Compound & Space group & System & Method & Remark & Result \\
\hline
wurtzite beryllia & No. 186 & $\mathrm{S_{O}}$ center & r²SCAN with HSE06 band edges & such peaks were too low in GaN & luminescence band maximum for radiative capture of an electron by the defect with charge +1 6.27 eV \\
rhombohedral yttrium oxide fluoride & No. 166 & $\mathrm{Ti_{i}}$ center & r²SCAN with HSE06 band edges & a lower state may be missing; an unsure finite-size correction; a charge may not be stable; such peaks were too low in GaN & luminescence band maximum for radiative capture of an electron by the defect with charge +3 3.25 eV \\
zinc-blende aluminium arsenide & - & $\mathrm{Ir_{Al}}$ center & r²SCAN with HSE06 band edges + a polaron self-interaction correction & such peaks were too low in GaN & luminescence band maximum for radiative capture of an electron by the defect with charge +1 1.00 eV \\
HfZrO4 & P-1 & interstitial Cu, an ordered alloy & r²SCAN with HSE06 band edges & a lower state may be missing; such peaks were too low in GaN & luminescence band maximum for radiative capture of an electron by the defect with charge +2 1.72 eV \\
corundum-type gallia & - & $\mathrm{Bi_{Ga}}$ center & r²SCAN with HSE06 band edges & a charge may not be stable; such peaks were too low in GaN & luminescence band maximum for radiative capture of an electron by the defect with charge +2 1.20 eV \\
α-aluminium oxide & - & $\mathrm{Co_{Al}}$ center & r²SCAN with HSE06 band edges & such peaks were too low in GaN; this method missed its lab check on levels & luminescence band maximum for radiative capture of an electron by the defect with charge +1 5.62 eV \\
diamond cubic elemental silicon & No. 227 & $\mathrm{F_{Si}}$ center & r²SCAN with HSE06 band edges & such peaks were too low in GaN & luminescence band maximum for radiative capture of an electron by the defect with charge +1 0.53 eV \\
zinc-blende GeSi & - & Gd incorporated on the Ge sublattice & r²SCAN with HSE06 band edges & not converged with the cell's size; a charge may not be stable; such peaks were too low in GaN; this method missed its lab check on levels & luminescence band maximum for radiative capture of an electron by the defect with charge 0 0.51 eV \\
paratellurite (tellurium(IV) oxide) & - & $\mathrm{Ge_{Te}}$ center & r²SCAN with HSE06 band edges & such peaks were too low in GaN & emission maximum assuming radiative hole capture by a center of charge -2 1.34 eV \\
rutile titania & - & $\mathrm{Se_{O}}$ center & r²SCAN with HSE06 band edges & such peaks were too low in GaN & luminescence band maximum for radiative capture of an electron by the defect with charge +5 0.95 eV \\
magnesia (MgO) & No. 225 & $\mathrm{Bi_{Mg}}$ center & r²SCAN with HSE06 band edges & an unsure finite-size correction; such peaks were too low in GaN & luminescence band maximum for radiative capture of an electron by the defect with charge +2 3.77 eV \\
cubic yttrium(III) oxide & No. 206 & $\mathrm{Ta_{Y}}$ center, 24d site, 6-fold O coordination, mean distance 2.28 Å & r²SCAN with HSE06 band edges & such peaks were too low in GaN & emission maximum assuming radiative hole capture by a center of charge 0 3.16 eV \\
GaAl7N8 & Cm & interstitial C, an ordered alloy & r²SCAN with HSE06 band edges & a lower state may be missing; such peaks were too low in GaN & emission maximum assuming radiative hole capture by a center of charge 0 1.81 eV \\
2H-MoSe2 & P63/mmc & Al on Mo's site & r²SCAN+rVV10 with HSE06 band edges & the carriers may be the host's own; such peaks were too low in GaN; this method missed its lab check on levels & luminescence band maximum for radiative capture of an electron by the defect with charge 0 0.83 eV \\
4H-carborundum & - & $\mathrm{Ta_{i}}$ center & r²SCAN with HSE06 band edges & a lower state may be missing; such peaks were too low in GaN & emission maximum assuming radiative hole capture by a center of charge +1 1.42 eV \\
ferroelectric orthorhombic hafnium dioxide & - & $\mathrm{N_{i}}$ center & r²SCAN with HSE06 band edges & a lower state may be missing; such peaks were too low in GaN & luminescence band maximum for radiative capture of an electron by the defect with charge 0 2.13 eV \\
A-lanthanum(III) oxide & - & $\mathrm{Cu_{i}}$ center & r²SCAN with HSE06 band edges & a lower state may be missing; such peaks were too low in GaN & emission maximum assuming radiative hole capture by a center of charge -1 2.78 eV \\
Si2ON2 & Cmc21 & Zr on Si's site & r²SCAN with HSE06 band edges & such peaks were too low in GaN & emission maximum assuming radiative hole capture by a center of charge -2 3.97 eV \\
h-BN & P63/mmc & interstitial F & r²SCAN+rVV10 with HSE06 band edges + a polaron self-interaction correction & a lower state may be missing; such peaks were too low in GaN & luminescence band maximum for radiative capture of an electron by the defect with charge 0 3.09 eV \\
tausonite (strontium titanium oxide) & - & $\mathrm{Cr_{Ti}}$ center & r²SCAN with HSE06 band edges & such peaks were too low in GaN; this method missed its lab check on levels & luminescence band maximum for radiative capture of an electron by the defect with charge 0 0.96 eV \\
cubic calcium difluoride & - & $\mathrm{W_{i}}$ center & r²SCAN with HSE06 band edges & a lower state may be missing; an unsure finite-size correction; such peaks were too low in GaN & luminescence band maximum for radiative capture of an electron by the defect with charge +3 3.65 eV \\
B-tantalum(V) oxide & No. 15 & $\mathrm{Br_{O}}$ center, 4e site, 2-fold Ta coordination, ⟨d⟩ = 1.91 Å & r²SCAN with HSE06 band edges & such peaks were too low in GaN; this method missed its lab check on levels & luminescence band maximum for radiative capture of an electron by the defect with charge +3 1.46 eV \\
alpha-trisilicon tetranitride & No. 159 & $\mathrm{P_{i}}$ center & r²SCAN with HSE06 band edges & a lower state may be missing; such peaks were too low in GaN & emission maximum assuming radiative hole capture by a center of charge -1 2.37 eV \\
wurtzite gallium(III) nitride & No. 186 & $\mathrm{Ni_{Ga}}$ center & r²SCAN with HSE06 band edges & such peaks were too low in GaN; this method missed its lab check on levels & emission maximum assuming radiative hole capture by a center of charge -1 1.72 eV \\